DFT results

LDA gives Pca2₁ Hf0.75Zr0.25O2 with 3.12% Ba on cation sites, compensated by vacancies on 1.56% of O sites (stress-free, one quasi-random Hf23Zr8BaO63 cell, uniform polarization reversal with oxygen crossing the cation planes, through Pbcm) (remark: not checked against measurements) a polarization reversal barrier of 147.2 meV per formula unit, an E_reversed − E_initial (dopants fixed in place) of -1.3 meV per formula unit and a half the switched polarization along c of 64.0 μC/cm². LDA predicts that polar o-Hf0.5Zr0.5O2 co-doped on the cation sublattice with La (3.12%) and P (3.12%) (stress-free, one quasi-random Hf15Zr15LaPO64 cell, uniform polarization reversal with the polar and spacer layers swapping roles) (remark: not checked against measurements) has a polarization reversal barrier of 51.2 meV per formula unit, an E_reversed − E_initial (dopants fixed in place) of 30.7 meV per formula unit and a half the switched polarization along c of 50.3 μC/cm². LDA gives Pca2₁ ZrO2 with 6.25% La on cation sites, compensated by vacancies on 1.56% of O sites ((001) film at -2% biaxial strain, one quasi-random Zr30La2O63 cell, uniform polarization reversal with oxygen crossing the cation planes, through Pbcm) (remark: not checked against measurements) a polarization reversal barrier of 121.6 meV per formula unit, an E_reversed − E_initial (dopants fixed in place) of 4.1 meV per formula unit and a half the switched polarization along c of 65.9 μC/cm². LDA gives the polar Pca2₁ phase of Hf0.25Zr0.75O2 with 3.12 cat.% Ti (stress-free, one quasi-random Zr24Hf7TiO64 cell, uniform polarization reversal through the tetragonal structure) (remark: not checked against measurements) a polarization reversal barrier of 44.4 meV per formula unit, an E_reversed − E_initial (dopants fixed in place) of 0.3 meV per formula unit and a half the switched polarization along c of 56.7 μC/cm². LDA predicts that wurtzite-type Al0.75Sc0.25N containing O at 6.25% of anion sites and charge-balancing cation vacancies at 2.08% of cation sites ((0001) film at +1% biaxial strain, one quasi-random Al35Sc12N45O3 cell, uniform polarization reversal through the layered hexagonal structure) (remark: not checked against measurements) has a polarization reversal barrier of 176.0 meV per formula unit and an E_reversed − E_initial (dopants fixed in place) of 8.9 meV per formula unit. GGA-PBEsol predicts that wurtzite GaN with Li on 4.17% of the cation sites and Ti on 8.33% of the cation sites (stress-free, one quasi-random Ga42Ti4Li2N48 cell, lowest unconstrained path found for polarization reversal in 48 formula units) (remark: not checked against measurements) has a polarization reversal barrier of 86.6 meV per formula unit. LDA gives polar o-ZrO2 co-doped on the cation sublattice with Ca (3.12%) and W (3.12%) (stress-free, one quasi-random Zr30CaWO64 cell, uniform polarization reversal with the polar and spacer layers swapping roles) (remark: not checked against measurements) a polarization reversal barrier of 31.6 meV per formula unit, an E_reversed − E_initial (dopants fixed in place) of -0.2 meV per formula unit and a half the switched polarization along c of 55.9 μC/cm². r²SCAN gives polar o-HfO2 co-doped on the cation sublattice with Sr (3.12%) and Ta (6.25%) (stress-free, one quasi-random Hf29Ta2SrO64 cell, uniform polarization reversal with the polar and spacer layers swapping roles) (remark: not checked against measurements; another path to the same state is lower) a polarization reversal barrier of 51.4 meV per formula unit. HSE06 on r2SCAN+rVV10 geometries predicts that polar o-Hf0.5Zr0.5O2 co-doped on the cation sublattice with La (6.25%) and W (3.12%) (stress-free, one quasi-random Zr15Hf14La2WO64 cell, lowest unconstrained path found for polarization reversal in 32 formula units) (remark: not checked against measurements) has a polarization reversal barrier of 16.8 meV per formula unit. r2SCAN+rVV10 predicts that polar o-Hf0.5Zr0.5O2 co-doped on the cation sublattice with Mg (6.25%) and W (6.25%) (stress-free, one quasi-random Hf14Zr14Mg2W2O64 cell, uniform polarization reversal through the tetragonal structure) (remark: not checked against measurements; the tetragonal structure is distorted) has a polarization reversal barrier of 44.9 meV per formula unit, an E_reversed − E_initial (dopants fixed in place) of -3.0 meV per formula unit and a half the switched polarization along c of 53.1 μC/cm². HSE06 on r2SCAN+rVV10 geometries predicts that polar o-ZrO2 co-doped on the cation sublattice with La (6.25%) and Nb (6.25%) ((001) film at -2% biaxial strain, one quasi-random Zr28La2Nb2O64 cell, uniform polarization reversal with oxygen crossing the cation planes, through Pbcm) (remark: not checked against measurements) has a polarization reversal barrier of 127.4 meV per formula unit. GGA-PBEsol gives polar orthorhombic ZrO2 (No. 29) with 3.12% of the anions replaced by N and 1.56% of the O sites vacant to balance charge ((001) film at -2% biaxial strain, Zr32O61N2 cell, uniform polarization reversal through the tetragonal structure) (remark: not checked against measurements) a polarization reversal barrier of 31.9 meV per formula unit, an E_reversed − E_initial (dopants fixed in place) of 13.0 meV per formula unit and a half the switched polarization along c of 55.6 μC/cm². r²SCAN gives polar orthorhombic (Pca21) HfO2 with uncompensated vacancies on 1.56% of the O sites ((001) film at 0% biaxial strain, Hf32O63 cell, lowest unconstrained path found for polarization reversal in 32 formula units) (remark: not checked against measurements; a path that begins at a vacancy wasn't tried) a polarization reversal barrier of 38.7 meV per formula unit. r2SCAN+rVV10 gives polar orthorhombic (Pca21) Hf0.75Zr0.25O2 with Ti on 3.12% of the cation sites (stress-free, one quasi-random Hf23Zr8TiO64 cell, uniform polarization reversal with the polar and spacer layers swapping roles) (remark: not checked against measurements; another path to the same state is lower) a polarization reversal barrier of 83.8 meV per formula unit. GGA-PBEsol gives wurtzite AlN co-doped with Mg (8.33% of cation sites) and Zr (8.33% of cation sites) ((0001) film at 0% biaxial strain, one quasi-random Al40Mg4Zr4N48 cell, uniform polarization reversal through the layered hexagonal structure) (remark: not checked against measurements) a polarization reversal barrier of 288.0 meV per formula unit, an E_reversed − E_initial (dopants fixed in place) of 3.6 meV per formula unit and a half the switched polarization along c of 122.5 μC/cm². r²SCAN predicts that polar orthorhombic (Pca21) Hf0.5Zr0.5O2 with Al on 6.25% of the cation sites and Ta on 6.25% of the cation sites ((001) film at 0% biaxial strain, one quasi-random Hf14Zr14Al2Ta2O64 cell, uniform polarization reversal with oxygen crossing the cation planes, through Pbcm) (remark: not checked against measurements) has a polarization reversal barrier of 166.3 meV per formula unit, an E_reversed − E_initial (dopants fixed in place) of 2.7 meV per formula unit and a half the switched polarization along c of 76.6 μC/cm². r²SCAN gives Sr-doped, O-deficient Pca2_1 HfO2 with Sr on 3.12% of cation sites and O vacancies on 1.56% (charge-compensating) plus 1.56% (uncompensated) of the O sites (stress-free, one quasi-random Hf31SrO62 cell, uniform polarization reversal with oxygen crossing the cation planes, through Pbcm) (remark: not checked against measurements) a polarization reversal barrier of 172.6 meV per formula unit, an E_reversed − E_initial (dopants fixed in place) of 8.2 meV per formula unit and a half the switched polarization along c of 67.1 μC/cm². r2SCAN+rVV10 predicts that polar orthorhombic ZrO2 (space group Pca2₁) ((101) film at +1% biaxial strain, lowest unconstrained path found for polarization reversal in 32 formula units) (remark: not checked against measurements; its saddle is one of uniform reversal) has a polarization reversal barrier of 36.8 meV per formula unit. HSE06 on r2SCAN+rVV10 geometries predicts that polar orthorhombic (Pca21) Hf0.5Zr0.5O2 ((101) film at 0% biaxial strain, one quasi-random Hf16Zr16O64 cell, uniform polarization reversal with oxygen crossing the cation planes, through Pbcm) (remark: not checked against measurements) has a polarization reversal barrier of 185.2 meV per formula unit. r2SCAN+rVV10 predicts that wurtzite GaN co-doped with Ca (4.17% of cation sites) and Sn (4.17% of cation sites) (stress-free, one quasi-random Ga44Ca2Sn2N48 cell, lowest unconstrained path found for polarization reversal in 48 formula units) (remark: not checked against measurements) has a polarization reversal barrier of 108.8 meV per formula unit. GGA-PBEsol gives Pca2₁ ZrO2 with 3.12% Zn on cation sites, compensated by vacancies on 1.56% of O sites ((001) film at +2% biaxial strain, one quasi-random Zr31ZnO63 cell, uniform polarization reversal through the tetragonal structure) (remark: not checked against measurements; the band's highest image may be no saddle; the tetragonal structure is no minimum here, so the path may pass by others) a polarization reversal barrier of 29.4 meV per formula unit. r2SCAN+rVV10 predicts that polar o-HfO2 co-doped on the cation sublattice with Y (6.25%) and Ta (6.25%) ((001) film at 0% biaxial strain, one quasi-random Hf28Y2Ta2O64 cell, uniform polarization reversal through the tetragonal structure) (remark: not checked against measurements) has a polarization reversal barrier of 72.2 meV per formula unit, an E_reversed − E_initial (dopants fixed in place) of -3.6 meV per formula unit and a half the switched polarization along c of 53.4 μC/cm². r2SCAN+rVV10 predicts that wurtzite AlN with hafnium substituted on 6.25% of cation sites and a compensating cation-vacancy concentration of 2.08% of cation sites ((0001) film at -1% biaxial strain, one quasi-random Al44Hf3N48 cell, lowest unconstrained path found for polarization reversal in 48 formula units) (remark: not checked against measurements) has a polarization reversal barrier of 83.9 meV per formula unit. GGA-PBEsol gives wurtzite GaN co-doped with Zn (8.33% of cation sites) and Hf (8.33% of cation sites) ((0001) film at 0% biaxial strain, one quasi-random Ga40Zn4Hf4N48 cell, lowest unconstrained path found for polarization reversal in 48 formula units) (remark: not checked against measurements) a polarization reversal barrier of 97.1 meV per formula unit.